Computed values

Within GGA-PBEsol, LiZrPtIn (P4/nmm) is found to have an elastic tensor component C<sub>33</sub> of 166.2 GPa, an elastic tensor component C<sub>44</sub> of 36.72 GPa, a Poisson's ratio from the Hill-averaged bulk and shear moduli of 0.315, an isotropic aggregate V<sub>P</sub> of 4.104 km/s, a transverse elastic wave velocity in the polycrystal of 2.134 km/s and a θ<sub>D</sub> from the mean sound velocity of 271.2 K.
Within PBEsol+SOC, CdFe<sub>3</sub>O<sub>4</sub> (R-3m) is found to have a maximum local spin moment of 3.441 Bohr magnetons and a largest absolute orbital contribution to an atom's magnetic moment of 0.107 Bohr magnetons.
Mg<sub>2</sub>ScCrO<sub>6</sub> (C2/m) was studied in PBEsol+DMFT, where its calculated band gap E<sub>g</sub> equals 0.0 eV.
IrSn (P2<sub>1</sub>/c) was studied in vdW-DF2 (remark: doubtful: the average over energy may be far from the value at the Fermi level itself, and can even change the other way), where its N(E) within ~0.4 eV of E<sub>F</sub> equals 0.281 states/eV per atom.